B2H6/α-quartz SiO2(0001), geminal silanol density 9.7 nm⁻² (adsorbed as the whole molecule, 0.70 per square nanometre) was studied in RPBE-D3//r²SCAN+rVV10 (remark: the same calculation in r2SCAN+rVV10 missed its lab check), where its electronic adsorption energy ΔE_ads, exothermic negative equals -0.21 eV. RhCp(CO)2 adsorbed on Si-terminated MnP-type RhSi(011) (axes b < a < c) was studied in rev-vdW-DF2 (remark: this method missed its lab check; some starts fell apart, so it may be short-lived), where its adsorbate binding energy (negative = attractive) equals -1.97 eV and its ΔE_f [Rh(s), CH4(g), H2O(g), H2(g) reference] equals 8.19 eV. SiH2I2 on fluorinated α-Al2O3(0001), bridging F density 15.3 × 10¹⁴ cm⁻² (adsorbed as the whole molecule, 0.73 per square nanometre) was studied in ωB97M-V//r²SCAN+rVV10 (remark: not checked against measurements), where its electronic adsorption energy ΔE_ads, exothermic negative equals -0.39 eV. Within rev-vdW-DF2, EtCpH adsorbed on Al/Ni-terminated NiAl(110) (EtCpH: 1-ethylcyclopentadiene) (remark: this method missed its lab check) is found to have an adsorbate binding energy (negative = attractive) of -0.78 eV and a formation energy w.r.t. CH4(g) + H2(g) of 6.33 eV. SiH2I2 adsorbed on fluorinated monoclinic ZrO2(-111), with 18.0 F per nm² (coverage 0.75 per nm², intact) was studied in r²SCAN+rVV10 (remark: not checked against measurements; the surface is metastable, as it has a lower form), where its electronic adsorption energy ΔE_ads, exothermic negative equals -0.53 eV. CH3CCH adspecies on the Si termination of TaSi2(10-12) was studied in optB88-vdW//rev-vdW-DF2 (remark: the same calculation in rev-vdW-DF2 missed its lab check), where its adsorbate binding energy (negative = attractive) equals -2.46 eV and its formation energy w.r.t. CH4(g) + H2(g) equals 2.31 eV. Within HSE06-D3//r²SCAN+rVV10, H2O on aminated monoclinic-phase HfO2(001), 3.8 μ₂-NH2 and 3.8 μ₂-OH per nm² (adsorbed as the whole molecule, 0.95 per square nanometre) (remark: not checked against measurements; the surface is metastable, as it has a lower form; at best metastable, as a reacted form is lower in r2SCAN+rVV10) is found to have an electronic adsorption energy ΔE_ads, exothermic negative of -0.78 eV. Within rev-vdW-DF2//r²SCAN+rVV10, NH3 adsorbed on GaN(0001), with H on three in four of the top Ga atoms (coverage 0.95 per nm², intact) (remark: not checked against measurements; the slab has an unscreened polarization field) is found to have an electronic adsorption energy ΔE_ads, exothermic negative of -1.78 eV. Within RPBE-D3//r²SCAN+rVV10, SOCl2/hydroxylated anatase TiO2(001), terminal OH density 4.7 nm⁻² (adsorbed as the whole molecule, 0.78 per square nanometre) (remark: not checked against measurements; the real surface's reconstruction is left out) is found to have an electronic adsorption energy ΔE_ads, exothermic negative of -0.45 eV. Within r²SCAN+rVV10, benzene adsorbed on bare Ge(100), with buckled dimers (p(2×2)) (adsorbed as the whole molecule, 0.78 per square nanometre) (remark: this method missed its lab check) is found to have an electronic adsorption energy ΔE_ads, exothermic negative of -0.73 eV. Within ωB97M-V//r²SCAN+rVV10, SiH4 on bare beta-Si3N4(10-10) (adsorbed as the whole molecule, 0.76 per square nanometre) (remark: not checked against measurements; at best metastable, as a reacted form is lower in r2SCAN+rVV10) is found to have an electronic adsorption energy ΔE_ads, exothermic negative of -0.64 eV. Within optB88-vdW//rev-vdW-DF2, Al(CH3)F2 on the γ-TiAl(110) surface terminated by Al (remark: the same calculation in rev-vdW-DF2 missed its lab check) is found to have an adsorbate binding energy (negative = attractive) of -1.92 eV and a ΔE_f [Al(s), CH4(g), HF(g), H2(g) reference] of -4.26 eV. Si(OEt)4 adsorbed on TiN(111), with a full layer of O in the places of the next N, and H on one O in three (adsorbed as the whole molecule, 0.62 per square nanometre) was studied in r²SCAN+rVV10 (remark: not checked against measurements; an idealized termination), where its electronic adsorption energy ΔE_ads, exothermic negative equals -1.28 eV. Within r²SCAN+rVV10, 1,3-dimethylimidazol-2-ylidene adsorbed on diamond(100)-(2×1), with one H on each dimer atom (coverage 0.99 per nm², intact) (remark: not checked against measurements) is found to have an electronic adsorption energy ΔE_ads, exothermic negative of -0.53 eV. SiCl4 adsorbed on GaAs(100)-(2×2), ending in As-S pairs (adsorbed as the whole molecule, 0.78 per square nanometre) was studied in r²SCAN+rVV10 (remark: not checked against measurements), where its electronic adsorption energy ΔE_ads, exothermic negative equals -0.51 eV. TaCp(CO)4 adsorbed on Al-terminated Al3Ta(110) was studied in optB88-vdW//rev-vdW-DF2 (remark: the same calculation in rev-vdW-DF2 missed its lab check), where its adsorbate binding energy (negative = attractive) equals -0.89 eV and its ΔE_f [Ta(s), CH4(g), H2O(g), H2(g) reference] equals 11.62 eV. MoOBr3 on Mo(321) was studied in RPBE//rev-vdW-DF2 (remark: the same calculation in rev-vdW-DF2 missed its lab check; some starts fell apart, so it may be short-lived), where its adsorbate binding energy (negative = attractive) equals -4.70 eV and its ΔE_f [Mo(s), HBr(g), H2O(g), H2(g) reference] equals -5.62 eV. adsorbed SiH3Cl on Si/Ti-terminated Ti5Si3(0001) was studied in rev-vdW-DF2 (remark: this method missed its lab check; the program warned about an electronic state), where its adsorbate binding energy (negative = attractive) equals -2.65 eV and its formation energy referenced to gas-phase SiH4, HCl and H2 equals -3.40 eV. O atom adsorbed on the clean W(110) surface (0.88 adsorbates per nm²) was studied in r²SCAN+rVV10 (remark: this method missed its lab check), where its electronic adsorption energy ΔE_ads, exothermic negative equals -7.31 eV and its adsorption energy relative to ½ O2 equals -4.48 eV. Within RPBE-D3//r²SCAN+rVV10, AlMe2(OiPr) adsorbed on Si(100)-(2×1), with one H on each dimer atom (coverage 0.85 per nm², intact) (remark: not checked against measurements; counts from the monomer, though the vapour can be largely dimers; at best metastable, as a reacted form is lower in r2SCAN+rVV10) is found to have an electronic adsorption energy ΔE_ads, exothermic negative of -0.49 eV. Within vdW-DF2, AsEt3 adsorbed on bare Cu(111) (adsorbed as the whole molecule, 0.67 per square nanometre) (remark: the same calculation in r2SCAN+rVV10 missed its lab check) is found to have an electronic adsorption energy ΔE_ads, exothermic negative of -0.95 eV. Within rev-vdW-DF2, Ru(acac)3 adsorbed on Ru(0001), with a full layer of H in fcc hollows (adsorbed as the whole molecule, 0.63 per square nanometre) (remark: not checked against measurements) is found to have an electronic adsorption energy ΔE_ads, exothermic negative of -0.74 eV. Within rev-vdW-DF2, RuO4 adsorbate on the clean (111) surface of rhodium (adsorbed as the whole molecule, 1.01 per square nanometre) (remark: the same calculation in r2SCAN+rVV10 missed its lab check; partly dissociated, with a bond stretched by over 18%; at best metastable, as a reacted form is lower in r2SCAN+rVV10) is found to have an electronic adsorption energy ΔE_ads, exothermic negative of -2.86 eV. Within r²SCAN+rVV10, CO2 on hydroxylated bixbyite Y2O3(111) with 3.1 bridging OH per nm² (adsorbed as the whole molecule, 0.52 per square nanometre) (remark: not checked against measurements) is found to have an electronic adsorption energy ΔE_ads, exothermic negative of -1.78 eV.